Computed values

Within DD-PBE0 on HSE06 geometries, an In–In defect pair (In_Si–In_Si) in Si (silicon) (charge -1, spin 1/2, about D3d symmetry, nucleus: Si with 3 Si at 2.33 to 2.34 Å and 1 In at 2.51 Å, 2.51 Å from the atom with the most spin, mean of 6 alike) (remark: the isotropic part lacks core polarization) is found to have an isotropic ²⁹Si hyperfine coupling a of -3.35 MHz and an axial ²⁹Si hyperfine coupling b (A∥ = a + 2b) of -3.01 MHz.

A F–F defect pair (Fᵢ–F_C) in 4H-silicon carbide (4H polytype, charge +1, spin 1/2, on the quasi-cubic site of C, about C1 symmetry, nucleus: Si with 1 F at 1.80 Å and 3 C at 1.83 to 1.85 Å, 3.63 Å from the atom with the most spin) was studied in r²SCAN on HSE06 geometries (remark: probably depends on the cell's size; the isotropic part lacks core polarization), where its isotropic ²⁹Si hyperfine coupling a equals -53.4 MHz and its axial ²⁹Si hyperfine coupling b (A∥ = a + 2b) equals -18.4 MHz.

C on Si's site next to C on Si's site in β-Si3N4 (space group P63/m) (charge -1, spin 1/2, about C1 symmetry, nucleus: Si with 4 N at 1.73 to 1.78 Å, 2.99 Å from the atom with the most spin) was studied in PBEsol on HSE06 geometries (remark: this charge is never the stable one; the isotropic part lacks core polarization), where its isotropic ²⁹Si hyperfine coupling a equals -46.8 MHz and its axial ²⁹Si hyperfine coupling b (A∥ = a + 2b) equals -2.72 MHz.